GGA-PBEsol gives RbNa2Sc3S6 [Cm, no. 8] (on the lattice of RbNa2Sc3Se6) (remark: doubtful: a control may not isolate what it is meant to, or may not be quite as described; without LO-TO splitting) a top optical phonon of 306 cm-1.

PET-OMat-S (machine-learned potential) predicts that TaAu6Al [P4/mmm] (on the lattice of TaPt6Al) (remark: without LO-TO splitting) has a top optical phonon of 248 cm-1.